Calculated properties

Within rev-vdW-DF2 on r²SCAN+rVV10 geometries, the reaction Si-O + CH3OH → Si-OCH3 + H-O of one molecule with one Si-O bond in porous organosilicate glass (SiCOH) with two methyl groups to three Si (modelled as Si27C18O45H54) (at one 1.62 Å bond picked as typical, with the attacked Si bonded to 3 O and 1 C, and the leaving O to 2 Si at an angle of 150° to the bond) (remark: not checked against measurements; the glass is a bond-switching model) is found to have an energy of the molecule beside the bond before it reacts (relative to the free gas and the empty glass) of -0.38 eV.

A Co atom occupying a Hf lattice site in tetragonal HfO4Si (I41/amd) (charge +1, spin 3, about C1 symmetry, nucleus: O with 1 Si at 1.62 Å, 1 Co at 2.03 Å and 1 Hf at 2.11 Å, 2.03 Å from the atom with the most spin) was studied in r²SCAN on HSE06 geometries (remark: a lower, rearranged state exists; the ground state is unsure; in a test radical the isotropic part was over 25% off the all-electron value), where its isotropic ¹⁷O hyperfine coupling a equals -10.6 MHz and its axial ¹⁷O hyperfine coupling b (A∥ = a + 2b) equals -4.64 MHz.

the reaction Al(CH3CH(CH2)CH3)3Cl* + Ni(tmeda)Cl* → Ni(CH3CH(CH2)CH3)(tmeda)Cl* + Al(CH3CH(CH2)CH3)2Cl* on Al-terminated Ni2Al3(10-11) (tmeda: tetramethylethylenediamine) was studied in r²SCAN+rVV10//rev-vdW-DF2 (remark: this method puts whole depositions too far uphill; may include the slab's own magnetism), where its reaction energy (each species adsorbed separately) equals 2.56 eV.

Within ωB97X-D3(BJ), a reaction intermediate of NbI5 + TiCl4 → NbClI4 + TiCl3I (ligand exchange, gas phase) (singlet spin state, old bonds retained alongside the new) is found to have a Ti-I distance (bond that the reaction forms) of 2.83 Å and a Ti-I Mayer bond order (bond that the reaction forms) of 0.58.

GaEt3 adsorbed on fluorinated monoclinic ZrO2(-111), with 18.0 F per nm² (molecular adsorbate, areal density 0.75 nm⁻²) was studied in r²SCAN+rVV10 (remark: the surface is metastable, as it has a lower form), where its net Bader charge on the adsorbate equals 0.08 e and its vacuum level shift on adsorption equals -0.15 eV.

Within r²SCAN + transition-state theory, interstitial H in amorphous In-Sn oxide (In:Sn = 9:1) (153-atom sample no. 4) (remark: a learned potential made the glass; the activation energy is too high, to judge by measurements on In-Ga-Zn oxides) is found to have a log10 of the defect's diffusivity in cm²/s (charge +1, at 100 °C) of -17.7, a log10 of the defect's diffusivity in cm²/s (charge +1, at 200 °C) of -14.5, a log10 of the defect's diffusivity in cm²/s (charge +1, at 300 °C) of -12.5 and a log10 of the defect's diffusivity in cm²/s (charge +1, at 400 °C) of -11.0.

NH4⁺-assisted Si–N cleavage by aqueous HF2⁻ in the Si(CH3)(NH2)2-NHSiH3 model of SiCN (1 M pre-complexed etchant, +3 explicit H2O, associative route) was studied in ωB97M-V/C-PCM//B3LYP-D4 (remark: this method missed its lab check; probably overstates the barrier, as another protonated group would leave first; another path, with a much lower barrier, may be taken instead; ωB97M-V's Si-N barriers are far below those from measured etch rates), where its Gibbs energy barrier at 25 °C (largest rise from the reactants or any minimum reached first) equals 44.5 kJ/mol and its log10 of the Eyring rate per bond in s⁻¹ (25 °C, 1 mol/L of preassociated etchant) equals 5.0.

Within r²SCAN with a full core hole, an O atom (neighbours Ga at 1.85 Å (which has 3 O), Ga at 1.88 Å (4 O), Zn at 1.92 Å (3 O); 2.8 Å from the defect) at an O vacancy (charge 0; the missing O was bonded to 2 Ga and 2 Zn; nearest metals Zn at 1.7 Å, Ga at 1.8 Å, Ga at 1.8 Å, Zn at 2.6 Å and Zn at 3.1 Å) in amorphous Ga-Zn oxide (Ga:Zn = 1:1) (1 eV broadening, energy scale calibrated to ZnO's measured peak) (remark: not checked against measurements; a learned potential made the glass) is found to have a peak cross-section of the O K-edge absorption (1st of 4 peaks) of 1.12 Mb, a peak cross-section of the O K-edge absorption (2nd of 4 peaks) of 0.85 Mb, a peak cross-section of the O K-edge absorption (3rd of 4 peaks) of 0.50 Mb and a peak cross-section of the O K-edge absorption (4th of 4 peaks) of 0.46 Mb.

Within harmonic transition-state theory on rev-vdW-DF2, the reaction Co(tmeda)Cl2* → Co(CH3N(CH2)CH2CH2N(CH3)CH3)Cl2* + H* on Co/Si-terminated CoSi(100) precovered with 3.8 I per nm² (1.56 nm² cell, tmeda: tetramethylethylenediamine) (remark: this method missed its lab check on clean surfaces' barriers; the search may have missed a lower arrangement of the layer; may be too fast, as any rise to the separated fragments isn't counted) is found to have a log10 of the forward rate constant in s⁻¹ (200 °C) of -1.1, a log10 of the forward rate constant in s⁻¹ (300 °C) of 1.1 and a log10 of the forward rate constant in s⁻¹ (400 °C) of 2.7.

Within DLPNO-CCSD(T)/CBS//B3LYP-D4 plus ωB97M-V/SMD solvation, acid hydrolysis of the In–P bond in the InP cluster model In(OH)2(H2O)-PH2 by aqueous H3O⁺ (with 2 extra water molecules treated explicitly, 1 mol L⁻¹ etchant, via hydrolysis) (remark: this method missed its lab check; the change with temperature is unreliable; the metal has fewer neighbors than in many solids, so may react far more easily than its film; the metal may hold too few waters; ωB97M-V's barriers on metals are below measured ones) is found to have a log10 of the Eyring rate per bond in s⁻¹ (80 °C, 1 mol/L of etchant) of -0.5 and a log10 of the Eyring rate per bond in s⁻¹ (160 °C, 1 mol/L of etchant) of 1.9.

Within r²SCAN on r²SCAN+rVV10 geometries, a surface O atom (bonded to Ga, Zn and In, and to In of the adsorbate; 2.0 Å below the adsorbate-free surface's top heavy atom) beside the adsorbed product of the step O-In(acac)2* + H2O → O-In(OH)(acac)* + Hacac (earlier: In(acac)3 binds at O-H and loses acac as Hacac) on amorphous InGaZnO4 surface with OH at an areal density of 6.9 nm⁻² (coverage 0.86 × 10¹⁴ cm⁻²) (remark: one small patch, and a learned potential made the glass; the surface is metastable, as it has a lower form; the product may have lower forms) is found to have a Bader charge of O (ground state) of -1.28 e and a Bader charge of O (with the core hole, counting its charge) of -0.80 e.

Within DFT-r2SCAN, SrTiO3 in the cubic Pm-3m structure with 4.17% of the O atoms replaced by Cl (2.1×10²¹ cm⁻³) (neutral dopants on a regular lattice, r2SCAN cell of the dopant-free crystal, SOC off) (remark: not checked against measurements; forms that distort the whole host were lower) is found to have a Fermi level above the conduction band edge (undoped host with as many electrons in rigid bands) of 0.220 eV and a density of states at the Fermi level (undoped host with as many electrons in rigid bands) of 1.6e+22 per eV per cm³.

Within DFT-HSE06, a Ga vacancy near the interface of SiO2 on the polar faces of GaN (1.2 Å into the GaN from interface 2 (N-face (000-1) GaN against SiO2), site bonded to 4 N) (remark: one site in one model; includes a wider rearrangement of the stack; not converged with the cell's size; this method missed its lab check) is found to have a transition level above valence band of amorphous SiO2 (+2/+1) of 2.52 eV, a transition level below conduction band of amorphous SiO2 (+2/+1) of 4.95 eV, a transition level above valence band of GaN (+1/0) of 1.59 eV, a transition level below conduction band of GaN (+1/0) of 1.62 eV, a transition level above valence band of amorphous SiO2 (+1/0) of 2.65 eV and a transition level below conduction band of amorphous SiO2 (+1/0) of 4.83 eV.

The H interstitial complexed with a C atom occupying an O lattice site in bixbyite In2O3 (M_tot = 1 μ_B at q = 0, M_tot = 0 μ_B at q = -1) was studied in HISS + one-dimensional multiphonon theory with HSE06 coupling (remark: one charge is never the lowest (negative U); the carrier changes its orbital on the way; the host also self-traps holes; from an extrapolated curve; other routes probably dominate; such values missed their lab check badly, and real capture can be far faster), where its direct multiphonon capture cross-section at 300 K (hole capture at charge -1) equals 1.2e-22 cm².

Within DFT-PBEsol, adsorbed Ta cluster of size n = 4 on Rh(111) (minimum-energy piled-up or vertical arrangement) is found to have a shortest Ta-Ta distance within the cluster of 2.55 Å, a shortest distance to a surface Rh atom of 2.46 Å, a net Bader charge on the cluster of 2.31 e, a net Hirshfeld spin moment on the cluster of 0.5 μB and an adhesion energy against the free cluster frozen in this shape (positive if bound) of 14.94 eV.

An In atom (neighbours O at 2.12, 2.14, 2.15, 2.17 and 2.24 Å; H at 2.07 Å; nearest metal In at 3.18 Å; 2.07 Å from the defect) at an O vacancy holding two H (charge +2; as one H on metal and a hydroxyl; the missing O was bonded to 3 In; nearest metals In at 2.1 Å, In at 2.1 Å, In at 2.2 Å, In at 3.0 Å and In at 3.5 Å) in amorphous indium gallium zinc oxide with an atomic ratio of In:Ga:Zn = 4:1:1 was studied in HSE06 ΔSCF on r²SCAN geometries (remark: not checked against measurements; a learned potential made the glass; the structure isn't a minimum in HSE06; without the cell's charged background, about 0.2 eV higher per unit of positive charge), where its core-level In 3d binding-energy shift (relative to its element's mean in the defect-free film) equals 0.26 eV.